Computed values

compound	space group	case	method	remark	result	experiment
titanium monoaluminide (TiAl)	C2/m	-	r2SCAN meta-GGA	-	theoretical density 3.86 g/cm3; energy relative to competing phases 21 meV per atom; cohesive energy per atom 4.56 eV per atom; density of states at the Fermi level 0.63 per eV per atom	TiAl (L1_0, P4/mmm): cohesive energy = 4.51 eV per atom; TiAl (P4/mmm): density = 3.91 g/cm³
intermetallic BaLaRhPd	Pmmn	-	r2SCAN+rVV10	-	magnetic moment per atom 0.00 Bohr magnetons per atom	-
titanium tin nitride Ti₆Sn₃N₄	P-6m2	-	r2SCAN meta-GGA	-	volume per atom 13.6 A^3/atom	-
CoFe23SbS47	Pm	-	r2SCAN meta-GGA	-	ΔHf -0.49 eV per atom	-
LuTa4Re3Os2	P4/mmm	-	r2SCAN meta-GGA	-	ΔHf -0.50 eV per atom	-
cesium silver hafnium telluride CsAgHfTe₃	Cmcm	-	r2SCANh	-	calculated bandgap 0.55 eV	-
WTeSe	P-6m2	(10-13) surface	r2SCAN+rVV10	may be polar	γ_surf 0.94 J/m2	-
Sn₄SbTe₂	R-3m	-	DFT (PBEsol)	-	theoretical density 6.40 g/cm3; energy relative to competing phases 42 meV per atom; density of states at the Fermi level 0.35 per eV per atom	-
CaYNiTaO₆	P2₁	-	r2SCAN+U	-	modulus of elasticity in shear 80 GPa; Young's modulus E 208 GPa	-
Zn11SnTe8Se4	P1	-	r2SCAN+rVV10	-	ΔHf -0.54 eV per atom	-
ordered CuGaTe₀.₅Se₁.₅	C2	-	DD-RSH-CAM with spin-orbit coupling	-	calculated bandgap 1.61 eV	-
LuNpO4	I41/amd	-	HSE06 hybrid DFT	the magnetic order is undecided	maximum magnetic moment on an individual atom 1.88 μ_B; μ0M 0.00 T; min(E_non-FM) − EFM 0.0 meV per magnetic atom	-